First-principles data

Compound	Symmetry	Case	Method	net magnetization [Bohr magnetons per atom]
(1 1 0)-oriented ZrTi2V2N5 surface	No. 139	6.4 Å thin film	vdW-DF-cx	0.14